We ran HISS on interstitial H near the interface of amorphous HfO2 on amorphous InGa3Zn2O8 (1.2 Å into the amorphous InGa3Zn2O8 from interface 2, bonded to 1 O at charge +1, bonded to 2 Zn at charge -1) (remark: one site in one model; shallow levels aren't counted) and found that its stable charge across the gap of amorphous InGa3Zn2O8 is 1 e.